Computed values

DD-PBE0 on HSE06 geometries gives a substitutional Be impurity at the Al site paired with a substitutional Sc impurity at the Al site in AlN (charge 0, spin 1/2, about C1 symmetry, nucleus: Al with 4 N at 1.87 to 1.90 Å, 1.88 Å from the atom with the most spin, the lower in isotropic coupling's size of 2 such) an e²qQ/h of ²⁷Al of 5.03 MHz and a spin density integrated over the atom's Voronoi cell of -0.001 electrons.
HSE06 gives Ru on Al's site in α-Al2O3 (space group R-3c) (charge -2, spin 1/2, about C1 symmetry, nucleus: Al with 6 O at 1.75 to 2.02 Å, 3.53 Å from the atom with the most spin) (remark: this charge is never the stable one) an e²qQ/h of ²⁷Al of -8.84 MHz, an EFG asymmetry parameter η of 0.34, a spin density integrated over the atom's Voronoi cell of 0.002 electrons and a p contribution to the site's PAW-sphere spin magnetisation of 0.001 electrons.